Q: What does r²SCAN give for P substituting for Ga in delafossite CuGaO2 in R-3m (25% P)?
A: The median energy of the optical transitions is 5.479 eV.

Task: estimate the GGA-PBEsol result for tetragonal RuFe$_2$Al$_3$ in P4/mmm, No. 123.
Answer: lattice constant a 2.907 Å, lattice constant c 8.617 Å, density 6.697 g/cm³, mean distance to the nearest neighbour 2.494 Å and shortest distance between two atoms 2.467 Å

Q: What does r²SCAN give for tetragonal CaNiSb$_2$ in P4/nmm, No. 129?
A: The lattice constant a is 4.341 Å and the lattice constant c is 9.938 Å.

Q: What does r²SCAN+rVV10 give for Lu at the Pt position in delafossite PtCoO$_2$ (1 of 7 replaced)?
A: The substitution energy is -4.2 eV.

Q: What does HSE03 give for the (0 0 1) surface plane of monoclinic CaBi$_2$O$_4$ in C2/m, No. 12 (6.1 Å thick film)?
A: The calculated smallest direct gap is 3.479 eV.

Q: What does HSE give for the (1 1 0) surface plane of tetragonal ScTiCu$_4$Al$_2$ in I4$_1$/amd, No. 141 (4.3 Å thick film)?
A: The density of states within about 0.2 eV of the Fermi level is 0.523 states/eV per atom.

Q: What does WC give for rhombohedral La$_8$CoPd$_3$ in R-3m, No. 166?
A: The density of states within about 0.4 eV of the Fermi level is 1.159 states/eV per atom.

Task: estimate the GGA-PBEsol result for monoclinic Y$_5$IrRhO$_{12}$ in C2, No. 5.
Answer: density of states within about 0.4 eV of the Fermi level 0.383 states/eV per atom, spin polarisation near the Fermi level 2.74 %, shear modulus (Hill average) 67.83 GPa, Young's modulus (Hill average) 178.4 GPa, largest spin moment on one atom 0.603 μB and energy of mixing from Y5Ir2O12 and Y5Rh2O12 in the C2/m structure -10.04 meV/atom

Q: What does r²SCAN+SOC give for Al at the Ga position (4-fold site) in orthorhombic YRh$_2$Ga$_2$ in Cmme, No. 67 (1 of 12 replaced)?
A: The density of states within about 0.4 eV of the Fermi level is 0.476 states/eV per atom.

In experiments on MnO2 (β, P42/mnm), the electron affinity is 5.29 eV (pyrolytic, high vacuum after heat treatment).
Q: What does r²SCAN+rVV10 give for the (0 0 1) surface plane of gamma-manganese dioxide in C2/m, No. 12 (6.0 Å thick film) (remark: not the ground state)?
A: The electron affinity is 7.0 eV.

Q: What does DFT-LDA give for a neutral Mg-on-Cu antisite in MgCu2Zn10 in P-1 (26-atom cell)?
A: The density of states within about 0.4 eV of the Fermi level is 0.307 states/eV per atom.

Task: estimate the PET-MAD-S 1.6 (machine-learned potential) result for W substituting for Mo in MoPt2 in Cmcm (1 in 12).
Answer: substitution energy 0.1 eV

Task: estimate the DFT-LDA result for a neutral As vacancy in monoclinic ordered AlP$_{0.5}$As$_{0.5}$ in C2/m, No. 12 (32-atom simulation cell, with respect to the elemental phases) (remark: doubtful: it includes the strain energy of another functional's geometry).
Answer: formation energy 1.5 eV

Task: estimate the GGA-PBEsol result for hexagonal La$_3$Co$_3$Bi in P6$_3$/m, No. 176.
Answer: lowest optical phonon at the zone centre (negative if imaginary) -56.90 cm⁻¹

Q: What does HSE give for the (11-20) surface plane of trigonal RbCdInCl$_6$ in P312, No. 149 (13.3 Å thick film)?
A: The calculated smallest direct gap is 4.666 eV.

Q: What does PET-OMat-S (machine-learned potential) give for a neutral In vacancy in triclinic Ag$_8$In$_2$Sn in P-1, No. 2 (33-atom simulation cell, with respect to the elemental phases)?
A: The formation energy is 0.6 eV.

Q: What does PET-MAD-S 1.6 (machine-learned potential) give for tetragonal BaAg$_4$Zn$_4$ in I4/m, No. 87?
A: The lowest optical phonon at the zone centre (negative if imaginary) is 25.05 cm⁻¹.

Q: What does WC give for the (11-20) surface of BaSrPd2P2 in P-3m1 (4.1 Å film) (remark: doubtful: it includes the strain energy of another functional's geometry)?
A: The surface energy is 1.0 J/m2.

Task: estimate the rMS-RPBEl result for monoclinic Ga$_3$B$_5$N$_4$As$_4$ in Cm, No. 8 (remark: doubtful).
Answer: density of states within about 0.4 eV of the Fermi level 0.122 states/eV per atom

Q: What does PET-OMAD-S (machine-learned potential) give for Sc2ZrGa2 in P4/mbm?
A: The shear modulus (Hill average) is 39.08 GPa, the Young's modulus (Hill average) is 100.6 GPa, the elastic constant C11 is 135.4 GPa, the elastic constant C12 is 59.95 GPa, the elastic constant C13 is 62.81 GPa and the elastic constant C33 is 85.14 GPa.

Q: What does GGA-PBEsol give for the (1 0 0) surface plane of monoclinic V$_{10}$Mo in C2/m, No. 12 (5.3 Å thick film)?
A: The work function is 3.7 eV.

Q: What does r²SCAN+D3(BJ)-ATM give for the (11-20) surface of KNaPH in P3m1 (7.4 Å film)?
A: The surface energy is 0.5 J/m2.

Task: estimate the PET-OMat-S (machine-learned potential) result for the (11-20) surface plane of trigonal HfZrN in P3m1, No. 156 (4.8 Å thick film).
Answer: surface energy 1.9 J/m2

Q: What does HISS give for the (11-20) surface plane of rhombohedral ZnInPS in R3m, No. 160 (12.0 Å thick film)?
A: The calculated smallest direct gap is 2.674 eV.